Calculated properties

Within r2SCAN, CaIrZnSn (space group C2/m) is found to have a nearest-neighbour Ir–Zn distance of 2.52 Å, a nearest-neighbour Ir–Sn distance of 2.68 Å and a nearest-neighbour Ca–Ir distance of 3.01 Å. PdAgLiCl$_{6}$ (space group P4$_{2}$nm, tetragonal) was studied in r2SCAN, where its conduction-band effective mass parallel to the ab plane equals 0.57 m₀ and its electron effective mass along the c axis equals 22 m₀. Within r2SCAN, PtNiFe (space group C2, monoclinic) is found to have a DOS at E$_{F}$ of 0.62 per eV per atom. Ti5ZnAl4 (space group P4/mmm) was studied in r2SCAN, where its theoretical energy band gap equals 0.00 eV. Y3Pd2 (space group P4/mbm) was studied in r2SCAN, where its partial DOS of Y 4d states at E$_{F}$ per eV and Y atom equals 0.80 and its partial DOS of Pd 4d states at E$_{F}$ per eV and Pd atom equals 0.091. oxonium nitrate ((H$_{3}$O)NO$_{3}$) (space group Pna2$_{1}$, orthorhombic) was studied in r2SCAN+rVV10, where its principal component of the electric field gradient at the nitrogen site equals -0.40 ×10²¹ V/m², its η$_{Q}$(N) equals 0.07, its magnitude of e²qQ/h at the N site equals 0.198 MHz and its highest nuclear quadrupole resonance frequency of nitrogen equals 0.152 MHz. Hf$_{2}$GeSi (space group Amm2, orthorhombic) was studied in r2SCAN, where its average Bader charge of Hf equals 1.36 e, its average Bader charge of Ge equals -1.43 e and its average Bader charge of Si equals -1.28 e. Within r2SCAN, Pd$_{4}$La$_{8}$O$_{21}$ (space group P6$_{3}$cm, hexagonal) is found to have a partial DOS of La 5d states at E$_{F}$ per eV and La atom of 0.060, a partial DOS of La 4f states at E$_{F}$ per eV and La atom of 0.038, a partial DOS of Pd 4d states at E$_{F}$ per eV and Pd atom of 1.18 and a partial DOS of O 2p states at E$_{F}$ per eV and O atom of 0.61.